Computed values

HSE06-D3(BJ) on r2SCAN+rVV10 geometries gives a SnSSe (Se-Sn-S from the bottom) on SnSe$_{2}$ bilayer sliding from AbC AcB to AbC BaC stacking (sites lettered from the bottom, anions in capitals, strained to a common lattice) (remark: not checked against measurements) a change in the electrostatic potential rise from the vacuum below to the vacuum above of -16.3 mV and a switchable 2D polarisation (half the magnitude of the change in vertical dipole per unit area) of 0.072 pC/m.
HSE06-D3(BJ) on r2SCAN+rVV10 geometries predicts that a bilayer of GaSe-type In2SSe (S-In-In-Se from the bottom) sliding from AbbA BaaB to AbbA CbbC stacking (sites lettered from the bottom, anions in capitals) (remark: not checked against measurements) has a change in the electrostatic potential rise from the vacuum below to the vacuum above of 22.4 mV and a switchable 2D polarisation (half the magnitude of the change in vertical dipole per unit area) of 0.099 pC/m.
HSE06-D3(BJ) on r2SCAN+rVV10 geometries gives a bilayer of HfSSe (Se-Hf-S from the bottom) on GaSe sliding from AbbA BaC to AbbA CbA stacking (sites lettered from the bottom, anions in capitals, strained to a common lattice) (remark: not checked against measurements) a change in the electrostatic potential rise from the vacuum below to the vacuum above of -33.3 mV and a switchable 2D polarisation (half the magnitude of the change in vertical dipole per unit area) of 0.147 pC/m.
HSE06-D3(BJ) on r2SCAN+rVV10 geometries gives an antiparallel bilayer of GaSe-type AlSe on GaSe sliding from AbbA BaaB to AbbA CbbC stacking (sites lettered from the bottom, anions in capitals, strained to a common lattice) (remark: not checked against measurements) a change in the electrostatic potential rise from the vacuum below to the vacuum above of 15.4 mV and a switchable 2D polarisation (half the magnitude of the change in vertical dipole per unit area) of 0.068 pC/m.
HSE06-D3(BJ) on r2SCAN+rVV10 geometries gives a bilayer of SnSSe (Se-Sn-S from the bottom) on GaSe sliding from AbbA BaC to AbbA CbA stacking (sites lettered from the bottom, anions in capitals, strained to a common lattice) (remark: not checked against measurements) a change in the electrostatic potential rise from the vacuum below to the vacuum above of 19.5 mV and a switchable 2D polarisation (half the magnitude of the change in vertical dipole per unit area) of 0.086 pC/m.